Computed values

Q: What does r2SCAN meta-GGA give for a 2D sheet of OsO$_2$Cl$_2$?
A: The lattice parameter a is 3.694 angstrom and the vertical distance between the top and bottom atoms is 4.641 angstrom.

Q: What does r2SCAN meta-GGA give for La2HfRh4Ge3 (P-4m2)?
A: The lattice parameter a is 4.208 angstrom and the unit-cell edge length c is 10.85 angstrom.

Task: estimate the r2SCAN meta-GGA result for Ir$_3$Pt (I4/mmm).
Answer: lattice parameter a 3.861 angstrom and unit-cell edge length c 7.755 angstrom

Task: estimate the r2SCAN meta-GGA result for ZrRh$_3$Ge$_2$ (P6$_3$/mmc).
Answer: lattice parameter a 4.252 angstrom, unit-cell edge length c 11.72 angstrom, mass per unit volume 9.869 g cm⁻³, mean nearest-neighbour (NN) spacing 2.580 angstrom and shortest interatomic distance d$_{min}$ 2.486 angstrom

Q: What does r2SCAN meta-GGA give for silver indium selenide (AgInSe$_2$) (R$\bar{3}$m)?
A: The lattice parameter a is 3.965 angstrom and the unit-cell edge length c is 19.88 angstrom.
In experiments on it, a = 3.947, c = 19.884 Å (α-NaFeO2 type, 300 K, high-pressure phase, metastable at 1 bar).

Q: What does r2SCAN meta-GGA give for an I substitutional on Br (1-fold site) in rubidium hexabromotellurate (Rb$_2$TeBr$_6$) (I4/m) (1 in 24)?
A: The lattice parameter a is 7.618 angstrom, the unit-cell edge length c is 11.21 angstrom, the average distance from the dopant atom to the nearest neighboring atom is 2.912 angstrom and the volume change per atom is 1.271 %.

Task: estimate the r2SCAN meta-GGA result for SrSnF6 (P312).
Answer: lattice parameter a 5.453 angstrom and unit-cell edge length c 5.317 angstrom

Q: What does DFT (PBEsol) give for In$_2$CrAlO$_6$ (R3)?
A: The lattice parameter a is 5.198 angstrom and the unit-cell edge length c is 13.49 angstrom.

Task: estimate the r2SCAN meta-GGA result for Se substituting for O (site 1 of 3) in a sheet of AsO2 (1 in 16).
Answer: lattice parameter a 5.025 angstrom, b 7.881 angstrom, vertical distance between the top and bottom atoms 5.694 angstrom, mean distance between the dopant and its 2 nearest neighbours 2.380 angstrom and change in the in-plane area per atom 2.948 %

Q: What does r2SCAN meta-GGA give for TiVMo$_2$N$_4$ (P3m1)?
A: The lattice parameter a is 2.835 angstrom, the unit-cell edge length c is 11.01 angstrom, the mass per unit volume is 7.516 g cm⁻³, the mean nearest-neighbour (NN) spacing is 2.114 angstrom and the shortest interatomic distance d$_{min}$ is 2.066 angstrom.

Task: estimate the r2SCAN+rVV10 result for a Mg substitutional on Bi (site 1 of 2) in Ge$_2$Bi$_2$Te$_5$ (R3m) (12.5% Mg).
Answer: lattice parameter a 4.241 angstrom, unit-cell edge length c 53.88 angstrom, mean distance between the dopant and its 6 nearest neighbours 2.985 angstrom and volume change per atom -1.825 %

Q: What does DFT (PBEsol) give for a Li substitutional on Bi in Ba$_2$BiTaO$_6$ (R$\bar{3}$) (1 in 4)?
A: The lattice parameter a is 5.952 angstrom, the unit-cell edge length c is 14.51 angstrom, the mean distance between the dopant and its 6 nearest neighbours is 2.240 angstrom and the volume change per atom is -4.423 %.

Task: estimate the r2SCAN meta-GGA result for YScAlInN$_4$ (P2/m).
Answer: lattice parameter a 5.459 angstrom, b 3.244 angstrom and unit-cell edge length c 5.608 angstrom

Q: What does r2SCAN meta-GGA give for In substituting for Cd (site 1 of 3) in Cd3ZnSSe3 (Pm) (1 in 12)?
A: The lattice parameter a is 6.940 angstrom, the b is 4.185 angstrom, the unit-cell edge length c is 7.330 angstrom, the mean distance between the dopant and its 4 nearest neighbours is 2.618 angstrom and the volume change per atom is 1.221 %.

Q: What does r2SCAN meta-GGA give for Ru substituting for Ir in BaIr2In9 (P6/mmm) (1 in 4)?
A: The lattice parameter a is 8.941 angstrom, the unit-cell edge length c is 4.295 angstrom, the mean distance between the dopant and its 9 nearest neighbours is 2.779 angstrom and the volume change per atom is -0.257 %.

Q: What does r2SCAN meta-GGA give for a Ru substitutional on Si in HP3-silicon disulfide (1 in 8)?
A: The lattice parameter a is 5.547 angstrom, the unit-cell edge length c is 8.789 angstrom, the mean distance between the dopant and its 4 nearest neighbours is 2.213 angstrom and the volume change per atom is 1.207 %.

Task: estimate the r2SCAN meta-GGA result for PdCu$_8$ (I4/mmm).
Answer: lattice parameter a 7.680 angstrom, unit-cell edge length c 3.633 angstrom, mass per unit volume 9.530 g cm⁻³, mean nearest-neighbour (NN) spacing 2.512 angstrom and average bond length from Cu to its 12 closest atoms 2.559 angstrom

Q: What does HSE06 hybrid DFT give for a Sn substitutional on Ti in LiNbO3-type magnesium titanate (1 in 8)?
A: The lattice parameter a is 5.082 angstrom, the unit-cell edge length c is 13.75 angstrom, the mean distance between the dopant and its 3 nearest neighbours is 2.002 angstrom and the volume change per atom is 1.238 %.

Task: estimate the r2SCAN meta-GGA result for a F substitutional on O (site 4 of 8) in LaAlTa$_2$O$_8$ (Cm) (12.5% F) (remark: doubtful).
Answer: lattice parameter a 14.92 angstrom

Q: What does r2SCAN meta-GGA give for Sn$_5$Ge$_7$Si$_4$ (P3m1)?
A: The lattice parameter a is 4.160 angstrom and the unit-cell edge length c is 27.45 angstrom.

Task: estimate the r2SCAN meta-GGA result for a Ni substitutional on Co in cesium hexafluorocobaltate(IV) (Cs$_2$CoF$_6$) (Fm$\bar{3}$m) (1 in 4).
Answer: lattice parameter a 8.900 angstrom, mean distance between the dopant and its 6 nearest neighbours 1.789 angstrom and volume change per atom -0.361 %

Q: What does r2SCAN meta-GGA give for a Cd substitutional on Zn (site 1 of 3) in YbZn$_{11}$ (I4$_1$/amd) (1 in 22)?
A: The lattice parameter a is 10.53 angstrom, the unit-cell edge length c is 6.740 angstrom, the mean distance between the dopant and its 12 nearest neighbours is 2.856 angstrom and the volume change per atom is 1.873 %.

Task: estimate the r2SCAN+D3(BJ) result for In12Se15S (R3m).
Answer: lattice parameter a 7.961 angstrom and unit-cell edge length c 38.28 angstrom

Task: estimate the HSE06 hybrid DFT result for a Ga substitutional on B (site 2 of 2) in Al$_2$B$_3$N$_5$ (Imm2) (16.7% Ga).
Answer: lattice parameter a 2.831 angstrom, b 14.21 angstrom, unit-cell edge length c 4.002 angstrom, mean distance between the dopant and its 4 nearest neighbours 1.888 angstrom and volume change per atom 7.435 %

Q: What does r2SCAN meta-GGA give for a Cr substitutional on Ga in L12 Fe$_3$Ga (1 in 8) (remark: doubtful)?
A: The lattice parameter a is 3.642 angstrom, the mean distance between the dopant and its 12 nearest neighbours is 2.595 angstrom and the volume change per atom is 0.082 %.

Q: What does HSE06 hybrid DFT give for Cs$_2$NaScH$_6$ (Fm$\bar{3}$m)?
A: The lattice parameter a is 9.018 angstrom, the mass per unit volume is 3.078 g cm⁻³, the mean nearest-neighbour (NN) spacing is 2.302 angstrom and the shortest interatomic distance d$_{min}$ is 2.020 angstrom.

Task: estimate the r2SCAN meta-GGA result for Pt3Ag2 (R-3m).
Answer: lattice parameter a 2.782 angstrom and unit-cell edge length c 35.49 angstrom

Task: estimate the DFT (PBEsol) result for InGa$_5$As$_3$Sb$_3$ (Pmm2).
Answer: lattice parameter a 4.211 angstrom, b 4.217 angstrom and unit-cell edge length c 17.87 angstrom

Task: estimate the r2SCAN+D3(BJ) result for NbWMo$_2$Te$_8$ (Pm).
Answer: lattice parameter a 6.421 angstrom, b 3.523 angstrom and unit-cell edge length c 13.61 angstrom

Q: What does r2SCAN meta-GGA give for a Hf substitutional on Ta in TaWMo$_4$Al$_2$ (R$\bar{3}$m) (1 in 4)?
A: The lattice parameter a is 4.464 angstrom, the unit-cell edge length c is 21.89 angstrom, the mean distance between the dopant and its 8 nearest neighbours is 2.800 angstrom and the volume change per atom is 0.512 %.

Q: What does r2SCAN meta-GGA give for a Ta substitutional on Zr in Zr$_2$VFe$_3$ (R$\bar{3}$m) (1 in 8) (remark: doubtful)?
A: The lattice parameter a is 5.065 angstrom, the unit-cell edge length c is 12.27 angstrom, the mean distance between the dopant and its 16 nearest neighbours is 2.967 angstrom and the volume change per atom is -1.442 %.

Q: What does r2SCAN meta-GGA give for a Ge substitutional on As in KNa$_2$AsI$_6$ (R3) (1 in 4)?
A: The lattice parameter a is 7.965 angstrom, the unit-cell edge length c is 21.80 angstrom, the mean distance between the dopant and its 6 nearest neighbours is 2.906 angstrom and the volume change per atom is -0.050 %.